Calculated properties

amorphous SiO2 surface bearing 4.1 OH per square nanometre, etch step (*O)3Si(OH) + HF(g) → (*O)3SiF + H2O(g) (HF replacing OH), Si site, starting Si-O bonds (Å): 1.59, 1.61, 1.64, 1.65, cell 1.45 nm²; ωB97M-V//r2SCAN+rVV10 with a CCSD(T) cluster correction (remark: not checked against measurements; one patch of a glass that a learned potential made; one site of one small amorphous model; the surface is metastable, as it has a lower form); adsorption energy E_ads prior to reaction, with negative values for exothermic adsorption: -0.60 eV; overall reaction energy, separated reactants to separated products: -0.19 eV; reaction energy from the separated reactants to the adsorbed products, before desorption: -0.82 eV; desorption energy (E_des) of the gas-phase product: 0.63 eV
Si(001)-(2×1) with all other surface sites capped by H, reaction H2Se(g) → SeH* + H* (dissociative adsorption) at the two atoms of one dimer (bare Si and bare Si), 2.36 nm² slab cell; rev-vdW-DF2//r2SCAN+rVV10 (remark: not checked against measurements); E_ads of the unreacted molecule (negative = bound): -0.75 eV; energy of reaction, from isolated reactants to product: -2.65 eV